DFT results

AgCuAl2Te4 in I-4 by r2SCAN+rVV10 -> per-atom electron population of the occupied Ag(4d) states 9.9, centre of gravity of the occupied Ag 4d states with respect to the top of the valence band -3.97 eV, per-atom electron population of the occupied Cu(3d) states 9.9, centre of gravity of the occupied Cu 3d states with respect to the top of the valence band -1.88 eV, per-atom electron population of the occupied Al(3p) states 1.8, per-atom electron population of the occupied Te(5s) states 1.7
Pd5Bi3 in Cmcm by r²SCAN -> ⟨V_Bader⟩(Pd) 18.0 Å³, ⟨V_Bader⟩(Bi) 21.5 Å³
Sc4CoGa12 in Im-3m by r²SCAN -> d_NN(Co–Ga) 2.33 Å, distance between nearest gallium atoms 2.73 Å, d_NN(Sc–Ga) 2.91 Å
RbScPuBr6 in P-31c by r2SCAN+U -> cell volume per atom 39 Å³ per atom
CuAu5Ga4 in C2/m by r²SCAN -> CIELAB lightness L* 88, color coordinate a* 0.00, CIELAB yellow-blue coordinate b* 3, C* value in CIELAB color space 3
Zr2FeP2 in C2/m by HSE06 -> calculated electronic band gap 0.0 eV
Li4Ba3Sb4 in Immm by r2SCAN+rVV10 -> per-atom electron population of the occupied Ba(5p) states 6.0, centroid of the occupied Ba 5p PDOS (E_F = 0) -13.58 eV, per-atom electron population of the occupied Sb(5s) states 1.7, centroid of the occupied Sb 5s PDOS (E_F = 0) -8.49 eV, per-atom electron population of the occupied Sb(5p) states 4.7, centroid of the occupied Sb 5p PDOS (E_F = 0) -1.70 eV
LiDyZrS4 in Imma by r²SCAN -> mean net atomic charge of Li from Bader analysis 0.90 e, mean net atomic charge of Dy from Bader analysis 1.96 e, mean net atomic charge of Zr from Bader analysis 2.24 e, mean net atomic charge of S from Bader analysis -1.28 e